Simulation summary

Calculations on a single Mo adatom at a B step (with a triangular microfacet) of Ag(111) with transition-state theory on PBEsol with r2SCAN+rVV10's prefactor (remark: the same calculation in r2SCAN+rVV10 missed its lab check on barriers; the adatom is metastable, as it's lower once it enters or rearranges the surface; the prefactor is assumed, and may be tenfold off) yield a step-down rate per path via exchange with a step-edge atom at 25 °C of 5.4e+10 s⁻¹. With transition-state theory on PBEsol, we obtain for a single Bi adatom at a close-packed step of V(110) (remark: the same calculation in r2SCAN+rVV10 missed its lab check on barriers; the adatom is metastable, as it's lower once it enters or rearranges the surface; a lower route may have been missed; the prefactor is assumed, and may be tenfold off) a step-down rate per path via exchange with a step-edge atom at 25 °C of 160000 s⁻¹, a step-down rate per path via exchange with a step-edge atom at 100 °C of 3.6e+06 s⁻¹, a step-down rate per path via exchange with a step-edge atom at 250 °C of 1.3e+08 s⁻¹ and a step-down rate per path via exchange with a step-edge atom at 400 °C of 9.3e+08 s⁻¹. Calculations on a single Fe adatom at a triangular-microfacet step edge (B step) on the (0001) face of Hf with transition-state theory on RPBE with PBEsol's prefactor (remark: the same calculation in r2SCAN+rVV10 missed its lab check on barriers; the adatom is metastable, as it's lower once it enters or rearranges the surface; functionals disagree on its spin; the prefactor is assumed, and may be tenfold off) yield a step-down rate per path via exchange with a step-edge atom at 25 °C of 2.7e+07 s⁻¹, a step-down rate per path via exchange with a step-edge atom at 100 °C of 3.3e+08 s⁻¹, a step-down rate per path via exchange with a step-edge atom at 250 °C of 5.8e+09 s⁻¹ and a step-down rate per path via exchange with a step-edge atom at 400 °C of 2.8e+10 s⁻¹. Calculations on a single Co adatom at a close-packed step of Mo(110) with transition-state theory on RPBE with r2SCAN+rVV10's prefactor (remark: the same calculation in r2SCAN+rVV10 missed its lab check on barriers; functionals disagree on its spin; the prefactor is assumed, and may be tenfold off) yield a step-down rate per path via exchange with a step-edge atom at 25 °C of 0.0019 s⁻¹, a step-down rate per path via exchange with a step-edge atom at 100 °C of 2.1 s⁻¹, a step-down rate per path via exchange with a step-edge atom at 250 °C of 6000 s⁻¹ and a step-down rate per path via exchange with a step-edge atom at 400 °C of 500000 s⁻¹. With transition-state theory on RPBE with PBEsol's prefactor, we obtain for one Mo adatom at the A step of Zr(0001), the step with a square microfacet (remark: the same calculation in r2SCAN+rVV10 missed its lab check on barriers; the slab's magnetism may be an artefact; the prefactor is assumed, and may be tenfold off; only a scale, as the barrier is under 3 kT) a step-down rate per path via exchange with a step-edge atom at 100 °C of 3e+11 s⁻¹, a step-down rate per path via exchange with a step-edge atom at 250 °C of 6.3e+11 s⁻¹ and a step-down rate per path via exchange with a step-edge atom at 400 °C of 9.4e+11 s⁻¹. Calculations on a single Mn adatom at a close-packed step of Rh(100) with transition-state theory on r2SCAN+rVV10 with PBEsol's prefactor (remark: this method missed its lab check on barriers; the program warned about an electronic state; the slab's magnetism may be an artefact; the prefactor is assumed, and may be tenfold off) yield a step-down rate per path via exchange with a step-edge atom at 25 °C of 4.1e-09 s⁻¹, a step-down rate per path via exchange with a step-edge atom at 100 °C of 6.5e-05 s⁻¹, a step-down rate per path via exchange with a step-edge atom at 250 °C of 4.1 s⁻¹ and a step-down rate per path via exchange with a step-edge atom at 400 °C of 1900 s⁻¹. With transition-state theory on PBEsol, we obtain for a single Sb adatom at an A step (with a square microfacet) of Pd(111) (remark: the same calculation in r2SCAN+rVV10 missed its lab check on barriers; the prefactor is assumed, and may be tenfold off) a step-down rate per path via exchange with a step-edge atom at 25 °C of 2.7e+09 s⁻¹, a step-down rate per path via exchange with a step-edge atom at 100 °C of 1e+10 s⁻¹ and a step-down rate per path via exchange with a step-edge atom at 250 °C of 4.8e+10 s⁻¹.